Calculated properties

| Crystal | Space group | System | Theory | Remark | Defect formation energy [eV] |
|---|---|---|---|---|---|
| Y6ZnGeN8 | P-42m, no. 111 | neutral nitrogen-site vacancy (next to 3 Y and 1 Zn), 32-site supercell, all Δμ = 0 relative to the elemental phases | DFT (r2SCAN) | - | 2.5 |
| PdCu3 | P63/mmc, no. 194 | neutral copper-site vacancy, Pd-rich limit, 24-atom supercell | DFT (r2SCAN) | - | 1.1 |
| 6R-CaSi2 | R-3m | neutral Si vacancy (site 1 of 2), 24-atom cell, Si-rich | revTPSS | doubtful: it includes the strain energy of another functional's geometry | 0.9 |
| ordered Fe3Ge0.5Si0.5 | P4/mmm, no. 123 | neutral iron-site vacancy (next to 8 Fe, 2 Ge and 2 Si), 32-site supercell, all Δμ = 0 relative to the elemental phases | MACE-MPA-0 (machine-learned potential) | - | 1.2 |
| Mg4PdAg2Sn | R-3m, no. 166 | neutral tin antisite on the magnesium site (14-fold site), 32-site supercell, all Δμ = 0 relative to the elemental phases | r2SCAN+rVV10 | - | 0.6 |
| ZrVMn4 | F-43m, no. 216 | neutral vanadium-site vacancy, 24-site supercell, all Δμ = 0 relative to the elemental phases | DFT-PBEsol | - | 3.2 |
| Cd3Zn3S4Se2 | P-4m2, no. 115 | neutral zinc-site vacancy (next to 4 S), 24-site supercell, all Δμ = 0 relative to the elemental phases | BLYP+D3(BJ) | doubtful | 4.1 |
| Pt5Cu4 | P1 | neutral Pt vacancy (site 5 of 5), 36-atom cell, Pt-rich | hybrid DFT (HSE06) | doubtful: it includes the strain energy of another functional's geometry | 1.6 |